crystal  symmetry  case  theory  remark  result  expt.
reaction SiF* → F* + Si* on Si/Ti-terminated C54-TiSi2(131) (axes a < b < c)  -  -  optB88-vdW//rev-vdW-DF2  the same calculation in rev-vdW-DF2 missed its lab check; the saddle is mainly another motion than the bond's breaking  E_a from the adsorbed reactant 0.11 eV  -
tetragonal (P42/nmc) phase of ZrO2 doped with Sm on 12.5% of cation sites, with 3.12% of the O sites vacant for charge compensation  -  0 GPa, Zr28Sm4O62 quasirandom supercell, single configuration  HSE06  not checked against measurements; the tetragonal cell is distorted, and is tetragonal only on average; 4f levels left out  theoretical band gap (counting any defect levels) 5.55 eV  -
CO on chlorine-terminated monoclinic HfO2(-111) with terminal and bridging Cl densities of 2.3 and 6.9 per nm²  -  molecularly adsorbed at 0.76 per nm²  r2SCAN+rVV10  -  closest nonbonded contact between adsorbate C and surface Cl 3.40 Å; largest change in C–O bond distance upon adsorption -0.001 Å  -
polar orthorhombic (Pca21) ZrO2 with Ga on 6.25% of the cation sites and compensating vacancies on 1.56% of the O sites  -  (001) film at +2% biaxial strain, one quasi-random Zr30Ga2O63 cell, single domain, axis 1 the long one and 3 along the polarization as counted from fluorite  LDA  not checked against measurements  C44 69 GPa; C55 51 GPa; C66 83 GPa  -
elementary step MoOI3* + * → MoOI2* + I* on Mo(321)  -  -  r2SCAN+rVV10//rev-vdW-DF2  the same calculation in rev-vdW-DF2 missed its lab check; a pose with a barely broken bond is lower; the barrier may be too low, as DFT didn't follow the whole path  E_a from the adsorbed reactant 0.03 eV  -
wurtzite AlN with Ca on 25% of the cation sites and Hf on 25% of the cation sites  -  stress-free, one quasi-random Al24Ca12Hf12N48 cell  r2SCAN+rVV10  -  mean Z* of N normal to the c axis -2.76 e; mean Z*_33 of N (3 ∥ c) -2.91 e  -
gas-phase ion-pair formation e⁻ + Mo(iPr)F5 → Mo(iPr)F4⁺ (as loosely held pieces) + F⁻ + e⁻  -  -  r2SCAN-D4//ωB97X-D3(BJ)  not checked against measurements; a ground state's spin is unsure; DFT may falsely share the charge between the ion's pieces  minimum energy thermochemically required for the reaction at 0 K 9.30 eV  -
N-doped Pca2₁ Hf0.5Zr0.5O2 with N substituting on 3.12% of the anion sublattice and compensating O vacancies on 1.56% of O sites  -  σ = 0, Hf16Zr16O61N2 SQS (one configuration), monodomain, direction 1 = longest axis, direction 3 = +P defined from the fluorite structure  HSE06  not checked against measurements  C44 89 GPa; C55 84 GPa; C66 120 GPa  -
wurtzite GaN  P63mc  Ir on Ga's site, charge +2, no free-carrier scattering, 1e20 defects/cm³, averaged over directions  r2SCAN + T-matrix and Boltzmann transport  this method missed its lab check on dopants that give free carriers; the defect's scattering is probably a little low  thermal conductivity (lattice part, 200 K) 117 W/(m K); thermal conductivity (lattice part, 400 K) 69.0 W/(m K); thermal conductivity (lattice part, 600 K) 51.8 W/(m K)  -
second saddle point along the path for aqueous-phase Si–N cleavage by HF2⁻ in a Si(NH2)2F–NHSiH3 cluster representing silicon nitride  -  4 further explicit waters, etchant at 1 mol/L, associative path; at this point: H transfer  B3LYP-D4/C-PCM  -  distance between the central Si and the leaving N 1.734 Å; abs(ν_imag) 424 cm⁻¹  -
t-ZrO2 (100) slab in vacuum (P42/nmc, 8 cation layers)  -  planes indexed using lattice constants 3.6, 3.6, 5.2 Å, surface oxygen replaced by NH, 1 on each face of the 37 Å² cell  r2SCAN+rVV10  not checked against measurements; it may have no barrier to the lower form; sensitive to the arrangement of H; only metastable; the k-mesh can miss a band edge  two-surface average ionization energy (IE) 5.93 eV; electron affinity referenced to the mean vacuum level of the two surfaces 2.05 eV; theoretical band gap (counting any surface states) 3.88 eV  -
SiHF3 on Ni-terminated δ-Ni2Si(100), axes b < a < c  -  -  optB88-vdW//rev-vdW-DF2  the same calculation in rev-vdW-DF2 missed its lab check on binding energies; some starts fell apart, so it may be short-lived  ΔG_ads (harmonic approximation, 200 °C, 10 Pa) 0.21 eV; ΔG_ads (harmonic approximation, 300 °C, 10 Pa) 0.45 eV; ΔG_ads (harmonic approximation, 400 °C, 10 Pa) 0.69 eV  -
gas-phase oxidative addition Ru(cymene) + SiH2Cl2 → Ru(SiH2Cl)(cymene)Cl  -  cymene: p-cymene  ωB97X-D3(BJ) (ωB97X-V for some structures)  -  entropy of reaction at 298 K and 1 bar -185.7 J/(mol K); ΔZPE of reaction 8.1 kJ/mol  -
SrHgSn  P63mc  r2SCAN-optimized geometry  r2SCAN  its Fermi surface is small, so slight doping could change this greatly  average carrier speed at the Fermi level 6.44 ×10⁵ m/s  -
dissociative electron attachment to gas-phase SnOCl yielding O⁻ and SnCl  -  -  r2SCAN-D4//ωB97X-D3(BJ)  not checked against measurements  minimum energy thermochemically required for the reaction at 0 K 2.08 eV  -
Mo3Al  Pm-3n  Mo on Al's site paired with one Al vacancy  r2SCAN  not checked against measurements  migration volume ΔV_m 5.0 Å^3; effective attempt frequency ν* from the Vineyard formula 900 THz; absolute value of the saddle-point imaginary phonon frequency 3.3 THz  -
Ta(CH3O)2 adsorbed on Al-terminated Al3Ta(110)  -  -  RPBE//rev-vdW-DF2  the same calculation in rev-vdW-DF2 missed its lab check  reaction energy to form it from solid tantalum and gaseous CH4, H2O and H2 1.53 eV  -
Hf0.5Zr0.5O2:Ti (Pca2₁, Ti on 18.8% of cation sites)  -  0 GPa, Hf13Zr13Ti6O64 quasirandom supercell, single configuration  r2SCAN+rVV10  not checked against measurements; uncertain, as one strain is very soft  B_VRH 136 GPa; arithmetic mean of the Voigt and Reuss shear moduli 96 GPa  -
α-cristobalite SiO2(101) with 4.9 single silanols per nm²  -  reaction O-AlMe(OiPr)* + H2O → O-Al(OH)(OiPr)* + CH4 (co-reactant's ligand exchange; following O-H* + AlMe2(OiPr) → O-AlMe(OiPr)* + CH4; the grafted Al is bonded to one O and one OH of the surface), 1.63 nm² cell  transition-state theory on r2SCAN+rVV10  this method missed its lab check on barriers; a lower path may exist  log10 k_ads→TS (k in s⁻¹) at 400 °C 4.7  -
Ga in place of one Al atom 5.5 Å below the Al-terminated γ-TiAl(110) surface  -  indices of the four-atom cell  BEEF-vdW on rescaled rev-vdW-DF2 geometries  the same calculation in rev-vdW-DF2 missed its lab check on pure metals  substitution energy E_sub with GaH3 gas minus 3/2 H2 as the Ga reservoir and solid Al as the Al reservoir -1.43 eV  -
diamond cubic Si  Fd-3m  Ni on Si's site, in its lowest form at each charge  HSE06  the spin is unsure  (-1/-2) level relative to the valence band maximum 1.03 eV; pressure coefficient of the (-1/-2) charge transition level with respect to the valence band edge 15 meV/GPa; pressure coefficient of E_C − ε(-1/-2) -33 meV/GPa  Si (Fd-3m): defect level above the valence band = 0.76 eV (for Ni, acceptor, second of two levels)
p-OSG (SiCOH) with 2 CH3 per 3 Si (cell composition Si27C18O45H54)  -  one CO molecule, most stable location in one simulation box, center-to-nearest-atom distance in undisturbed glass: 3.03 Å, shortest contact: O···H 2.77 Å  r2SCAN+rVV10  not checked against measurements; the glass is a bond-switching model  solution energy E_sol (gas-phase reference, negative = bound) -0.28 eV; zero-point energy correction to the solution energy 0.02 eV  -
the gas-phase dissociative electron attachment e⁻ + IrCl3Br → IrCl3 + Br⁻  -  -  B2GP-PLYP-D3(BJ)//ωB97X-D3(BJ)  not checked against measurements; a ground state's spin is unsure  minimum energy thermochemically required for the reaction at 0 K -1.40 eV  -
gaseous WO2H2  -  name: dihydridodioxotungsten  B2GP-PLYP-D3(BJ)//ωB97X-D3(BJ)  not checked against measurements; spin-contaminated  ionization energy without geometry relaxation 12.24 eV  -
gas-phase electron-impact dissociative ionization BrNO + e⁻ → O⁺ + NBr + 2e⁻  -  -  B2GP-PLYP-D3(BJ)//ωB97X-D3(BJ)  not checked against measurements  minimum energy thermochemically required for the reaction at 0 K 19.04 eV  -
monoclinic (P21/c) HfO2 with Y on 6.25% of the cation sites and compensating vacancies on 1.56% of the O sites  -  clamped to the polar phase's (001) plane at -1% biaxial strain, in its own lowest orientation, one quasi-random Hf30Y2O63 cell  r2SCAN+rVV10  -  β 98.3 °; cell volume per cation 33.96 Å^3; in-plane film stress, averaged over the two in-plane directions (tensile > 0) -5.3 GPa  -
amorphous In-Ga-Zn oxide (In:Ga:Zn = 4:2:3)  -  Ga atom (bonded to 5 O at 1.84 to 2.32 Å), defect-free, quenched sample 1  r2SCAN with semicore states  such values missed their lab check; a learned potential made the glass  quadrupole interaction constant C_Q of the ⁷¹Ga nucleus -19.2 MHz  -
CHCH(C)O on Ir(211)  -  -  r2SCAN+rVV10//rev-vdW-DF2  the same calculation in rev-vdW-DF2 missed its lab check  E_f [CH4(g)/H2O(g)/H2(g) reference] 3.66 eV  -
amorphous InGaZnO4 quenched at 270 K/ps  -  In atom (bonded to 6 O; 3.04 Å from the defect) at an O vacancy holding two H (charge 0; as two H on metals; the missing O was bonded to 1 In, 1 Ga and 2 Zn; nearest metals Ga at 1.9 Å, Zn at 2.1 Å, Zn at 3.1 Å, In at 3.3 Å and In at 3.4 Å)  HSE06 on r2SCAN geometries  such values missed their lab check, which had only other elements; a learned potential made the glass; includes a lasting rearrangement of the glass  C_Q(¹¹⁵In) 110 MHz  -
Al/Sc-terminated Al3Sc(111): Al(Me-amd)(C2H5)* -> Al(C2H5)* + Me-amd*  -  Me-amd: N,N'-dimethylacetamidinate  RPBE//rev-vdW-DF2  DFT didn't follow the whole path  E_a from the adsorbed reactant 0.45 eV  -
gas-phase reaction InMeCl2 → InCl2 + Me  -  -  a collision-limit estimate on ωB97M-V//PBE0-D3(BJ)  not checked against measurements  upper bound on log10(k∞/s⁻¹) at 200 °C -11.3; upper bound on log10(k∞/s⁻¹) at 300 °C -6.1; upper bound on log10(k∞/s⁻¹) at 400 °C -2.5  -
gas-phase dissociative ionization e⁻ + MeC≡CMe → CH3CCCH2 + H⁺ + 2 e⁻  -  parent molecule: 2-butyne  r2SCAN-D4//ωB97X-D3(BJ)  -  minimum energy thermochemically required for the reaction at 0 K 17.11 eV  -